Simulation summary

Sr2PdGe (space group Amm2) was studied in r2SCAN meta-GGA, where its reflectance (450 nm) equals 40 %, its reflectance (550 nm) equals 43 %, its reflectance (633 nm) equals 50 % and its reflectance (650 nm) equals 50 %.
Within r2SCAN meta-GGA, Sr$_{3}$Pt$_{4}$Sn$_{4}$ (space group I$\bar{4}$3m) is found to have a mean Bader basin volume (Sr) of 21.3 Å³, a mean Bader basin volume (Pt) of 32.8 Å³ and a mean Bader basin volume (Sn) of 23.0 Å³.
Within r2SCAN meta-GGA, BaCuAlGe$_{2}$ (space group I$\bar{4}$m2) is found to have a colour CIELAB (L*) of 76, a colour CIELAB (a*) of 0.00, a colour CIELAB (b*) of -1 and a colour CIELAB (C*) of 2.
Within r2SCAN+rVV10 shifted to the HSE06 gap, CsNaHgTe$_{2}$ (space group I$\bar{4}$m2) is found to have a refractive index at 589 nm (across c) of 3.28 and a refractive index at 589 nm (along c) of 3.06.